## gallium phosphide [#216], 90° partial dislocation of Shockley type, Burgers vector 1/6⟨112⟩, line along ⟨110⟩, glide plane (111), core structure: glide set, with the single-period reconstruction, dipole array with cores 19 Å apart
DFT (r2SCAN) results
remark: not checked against measurements; the cell has little or no gap, so it may not be converged
most acute bond angle at the phosphorus core: 97 deg
maximum bond angle at the P core: 134 deg

## clean ruthenium (0001) surface, reaction [C5H14NSi]* + Ta(NMe2)5 → NMe2* + [C5H14NSi]Ta(NMe2)4* (Ta(NMe2)5 = pentakis(dimethylamido)tantalum) at a full inhibitor layer of (dimethylamino)trimethylsilane (bound by SiMe3(NMe2) → SiC5H14N* + ½ H2; 1.9 per nm²), less one molecule per cell,, in-plane cell area 1.57 nm²
r²SCAN+rVV10 results
remark: not checked against measurements; from a constrained structure, not a true saddle
transition-state energy relative to the separated reactants: 1.98 eV
energy barrier with respect to the adsorbed state: 3.44 eV

## indium gallium zinc oxide [#160], P at the O position, ordered structure, O site coordinated by 3 Ga and 1 Zn, -1 charge state, electron-phonon scattering neglected, defect concentration 1×10²⁰ cm⁻³, directionally averaged
PBEsol (partly with r²SCAN force constants) + T-matrix and Boltzmann transport results
remark: the same calculation in r2SCAN missed its lab check on dopants that give free carriers; the defect's scattering is probably a little low; the real, disordered material conducts heat much less well; probably a little high, from the phonon mesh
decrease in the lattice contribution to the thermal conductivity at room temperature: 31 %
added lattice thermal resistivity Δ(1/κ<sub>L</sub>) at room temperature: 20 m K/kW

## wurtzite AlN [P63mc], Zr on Al's site, neutral, 1 unpaired electron
r²SCAN + T-matrix results
remark: not checked against measurements; leaves out scattering by the defect's spin or reorientation; the change in the bonds probably reaches beyond the atoms calculated; the force constants are rough
frequency of resonant phonon scattering: 1.8 THz

## gas-phase dissociative electron attachment e⁻ + W(O)Me → WO + CH3⁻
r²SCAN-D4//ωB97X-D3(BJ) results
remark: not checked against measurements; a ground state's spin is unsure
thermochemical threshold at 0 K: 3.13 eV

## dissociative electron attachment to gas-phase HfCl<sub>3</sub>(NH<sub>2</sub>) forming NH<sub>2</sub>⁻ and HfCl<sub>3</sub>
CCSD(T)//ωB97X-D3(BJ) results
remark: not checked against measurements
thermochemical threshold at 0 K: 3.90 eV

## diplatinum silicide(301) slab [#139], outer planes as cut: Pt/Si/Pt/Pt at depths of 0.0/0.3/0.6/1.3 Å, axes: 4.0 × 4.0 × 6.0 Å
RPBE//rev-vdW-DF2 results
remark: not checked against measurements
vacuum work function: 4.94 eV
experiment: Pt2Si (I4/mmm): work function 5.6 eV

## cyclo[C(CH<sub>2</sub>CH<sub>3</sub>)CH<sub>2</sub>CH<sub>2</sub>CHCHCH]* → cyclo[C(CH<sub>2</sub>CH<sub>3</sub>)CH<sub>2</sub>CHCHCHCH]* + H* on Mo(111)
harmonic transition-state theory on RPBE//rev-vdW-DF2 results
log10(k<sub>f</sub>/s⁻¹) at 200 °C: 9.9
log10(k<sub>f</sub>/s⁻¹) at 300 °C: 10.5
log10(k<sub>f</sub>/s⁻¹) at 400 °C: 10.8
lg(k<sub>rev</sub>/s⁻¹) at 300 °C, site-normalised, unit coverages: 7.5
log10 of the reactive sticking probability at 300 °C: -1.4